At the DFT-r2SCAN level, HfCo4Zn (F-43m, cubic) shows a permittivity at 633 nm (ε1) of -4.8 and a permittivity at 633 nm (ε2) of 23. According to DFT-HSE06, La3Ga2CrO9 (P-3m1, trigonal) has a computed least direct gap of 3.92 eV. According to DFT-r2SCAN, La2PtCuSi4 (Amm2) has an energy of formation of -0.87 eV per atom. According to DFT-r2SCAN, ScCu3Ga2 (P6_3/mmc, hexagonal) has a mean Bader charge (Sc) of 1.58 e, a mean Bader charge (Cu) of -0.50 e and a mean Bader charge (Ga) of -0.04 e. At the DFT-r2SCAN level, YScO2Te (P2_1/m, monoclinic) shows a mean electron mass of 0.76 electron masses. At the DFT-HSE06 level, Tl3Pb2CrSe6 (C2/m) shows a computed band gap of 0.00 eV. At the r2SCAN+rVV10 level, CaLa2ScSe4 (P2/m, monoclinic) shows a band centre from the Fermi level (filled shells, Se 4p) of -4.54 eV. At the r2SCAN+rVV10 level, Bi3Te2Se2 (C2/m) shows an elastic constant (C44) of 6.2 GPa, an elastic constant (C55) of 18.0 GPa, an elastic constant (C66) of 10.1 GPa, an elastic constant (C15) of -3.4 GPa, an elastic constant (C25) of 1.3 GPa and an elastic constant (C35) of 8.2 GPa. At the DFT-r2SCAN level, Ta8WMo2 (C2/m, monoclinic) shows a field gradient Vzz (W) of -1.11 ×10²¹ V/m², a field gradient's asymmetry (W) of 0.87, a field gradient Vzz (Mo) of -0.61 ×10²¹ V/m², a field gradient's asymmetry (Mo) of 0.49, a quadrupole coupling size (Mo) of 0.323 MHz and a highest NQR line (Mo) of 0.093 MHz. At the r2SCAN+rVV10 level, AgSe2 (C2/m) shows an interband ε2 (0.5 eV) of 15, an interband ε2 (0.75 eV) of 15, an interband ε2 (1 eV) of 18, an interband ε2 (1.25 eV) of 15, an interband ε2 (1.5 eV) of 13 and an interband ε2 (2 eV) of 10. At the r2SCAN+rVV10 level, In3SbSe6 (P2_1/m, monoclinic) shows a density of 6.05 g/cm³. According to DFT-r2SCAN, Sc6SnGe2Te3 (C2/m) has a states at the Fermi level of 0.16 per eV per atom. According to DFT-r2SCAN, monazite PrPO4 has a bulk over shear modulus of 2.05, a longitudinal sound speed of 6.25 km/s, a transverse sound speed of 3.40 km/s, a mean sound speed of 3.79 km/s, a Debye temperature of 486 K and a minimum lattice thermal conductivity of 1.3 W/(m K). At the DFT-r2SCAN level, CaNiPtGe2 (I-4m2) shows a mean Bader charge (Ca) of 1.43 e, a mean Bader charge (Ni) of -0.13 e, a mean Bader charge (Pt) of -1.07 e and a mean Bader charge (Ge) of -0.11 e. According to r2SCAN+U shifted to the HSE06 gap, layered LiCrO2 (R-3m) has an onset of direct absorption at 1 per μm of 5.14 eV, a computed onset above band gap of 0.17 eV, an onset of direct absorption at 10 per μm of 5.38 eV, a direct absorption at 589 nm of 0.00 per μm and an efficiency of an ideal solar cell 0.5 μm thick by direct absorption of 0.0 %. According to r2SCAN+U, Rb2VF5 (P4/mmm, tetragonal) has a volume of 19.0 Å³ per atom. According to DFT-r2SCAN, VNi2Pt2 (C2/c, monoclinic) has a volume of 12.9 Å³ per atom. At the DFT-r2SCAN level, La2AgAu3 (Imm2, orthorhombic) shows a colour CIELAB (L*) of 77, a colour CIELAB (a*) of -2, a colour CIELAB (b*) of 7 and a colour CIELAB (C*) of 7. At the DFT-r2SCAN level, Na4BiIn3O8 (R-3m, rhombohedral) shows a mean electron mass of 0.54 electron masses. According to DFT-r2SCAN, Co2Ni3Pt (R-3m, rhombohedral) has a sizes of spin moments (with spin-orbit coupling, Co) of 2.07 μB, a sizes of spin moments (with spin-orbit coupling, Ni) of 0.83 μB, a sizes of spin moments (with spin-orbit coupling, Pt) of 0.35 μB and a net spin moment (with spin-orbit coupling) of 6.50 μB per formula unit. According to DFT-r2SCAN, Zr2Cu2Ga3 (Cmcm, orthorhombic) has a mean Bader charge (Zr) of 1.50 e, a mean Bader charge (Cu) of -0.45 e and a mean Bader charge (Ga) of -0.70 e. At the DFT-r2SCAN level, Li2Tl3NpS6 (C2/m) shows an electron density of states mass of 13 m_e, an effective density of conduction states at 300 K of 1.2e+21 per cm³, a distance to the next conduction band of its spin of 0.21 eV, a distance to the conduction bottom of the other spin of 0.08 eV, a hole mass of 1.0 m_e and a hole density of states mass of 1.3 m_e. According to r2SCAN+U, Fe4O3F5 (Imm2, orthorhombic) has a mean electron mass of 23.00 electron masses. At the DFT-r2SCAN level, Mo3B2 (Immm) shows a colour CIELAB (L*) of 79, a colour CIELAB (a*) of 1, a colour CIELAB (b*) of 2 and a colour CIELAB (C*) of 2. At the DFT-r2SCAN level, CuAsSe (Pnma, orthorhombic) shows a bulk modulus of 68 GPa. At the DFT-r2SCAN level, HoPt4In (F-43m) shows an interband ε2 (0.5 eV) of 94, an interband ε2 (0.75 eV) of 32, an interband ε2 (1 eV) of 29, an interband ε2 (1.25 eV) of 25, an interband ε2 (1.5 eV) of 32 and an interband ε2 (2 eV) of 27. According to DFT-r2SCAN, Li2SrP2O7 (R32, rhombohedral) has a hole mass (in the ab plane) of 16 m_e and a hole mass (along c) of 1.9 m_e. At the DFT-r2SCAN level, RbNaCa2Nb4O13 (P4/mmm, tetragonal) shows a mean Bader charge (Rb) of 0.90 e, a mean Bader charge (Na) of 0.91 e, a mean Bader charge (Ca) of 1.66 e, a mean Bader charge (Nb) of 2.87 e and a mean Bader charge (O) of -1.28 e. At the DFT-r2SCAN level, CaLaCu3 (Cmcm) shows a states at the Fermi level of 0.59 per eV per atom. According to DFT-r2SCAN, Ti2RhIr5 (Amm2, orthorhombic) has an electrons per atom (filled shells, Ti 3d) of 2.8, a band centre from the Fermi level (filled shells, Ti 3d) of -2.51 eV, an electrons per atom (filled shells, Rh 4d) of 8.2, a band centre from the Fermi level (filled shells, Rh 4d) of -3.02 eV, an electrons per atom (filled shells, Ir 5d) of 7.9 and a band centre from the Fermi level (filled shells, Ir 5d) of -3.35 eV. At the DFT-r2SCAN level, Ti4NiPd (P4/mmm, tetragonal) (remark: metallic, and in good metals electrons carry most of the heat) shows a bulk over shear modulus of 2.45, a longitudinal sound speed of 6.01 km/s, a transverse sound speed of 3.09 km/s, a mean sound speed of 3.46 km/s, a Debye temperature of 416 K and a minimum lattice thermal conductivity of 1.1 W/(m K). According to r2SCAN+rVV10, vacancy-ordered double perovskite Cs2PdI6 has an absorption of a small sphere in water (400 to 700 nm) of 13 μm²/μm³ and an absorption of a small sphere in water (700 to 1350 nm) of 11 μm²/μm³.